Simulation summary

crystal & case & theory & remark & mean adsorption energy (per adsorbate, negative for favorable adsorption) at a surface density of 0.7 nm⁻² [eV] & mean adsorption energy (per adsorbate, negative for favorable adsorption) at a surface density of 1.3 nm⁻² [eV] & mean adsorption energy (per adsorbate, negative for favorable adsorption) at a surface density of 2.7 nm⁻² [eV] \\
\hline
adlayer of tmeda on Al-terminated NiAl(100) & 1.49 nm² cell, tmeda: tetramethylethylenediamine & rev-vdW-DF2 & not checked against measurements & -1.81 & -1.67 & -1.19 \\